Compound & Case & Functional & Remark & Adsorption energy for molecular (undissociated) adsorption, negative if favorable [eV] \\
\hline
clean W(110) & (cyclopentadienyl)tris(dimethylamido)hafnium adsorbed on a full inhibitor layer of hexafluoroacetylacetone (enol) (bound by Hhfac → C5HO2F6* + ½ H2; 2.0 per nm²), less one molecule per cell,, 1.48 nm² supercell & rev-vdW-DF2//r2SCAN+rVV10 & not checked against measurements & -2.33 \\
amorphous SiO2 with 4.1 OH per nm² & HfCl4 adsorbed on a full inhibitor layer of methanesulfonic acid (bound by MeSO3H + OH* → CH3SO3* + H2O; 3.4 per nm²), less one molecule per cell,, 1.45 nm² cell & rev-vdW-DF2//r2SCAN+rVV10 & not checked against measurements; one patch of a glass that a learned potential made; the slab has a lower form & -0.89 \\
clean Ru(0001) & HfCl4 adsorbed on a full inhibitor layer of 1,2,4-triazole (bound by triazole → C2H3N3*; 3.8 per nm²), less one molecule per cell,, 1.57 nm² supercell & r2SCAN+rVV10 & not checked against measurements & -2.81 \\
β-Si$_{3}$N$_{4}$(0001) slab carrying 6.0 OH and 6.0 NH surface groups per nm² & HfCl4 adsorbed on a full inhibitor layer of bis(dimethylamino)dimethylsilane (bound by SiMe2(NMe2)2 + H* → SiC4H12N* + C2H7N; 2.0 per nm²), less one molecule per cell,, 1.50 nm² supercell & optB88-vdW//r2SCAN+rVV10 & not checked against measurements; includes a rearrangement of the surface; the slab has a lower form & -1.76 \\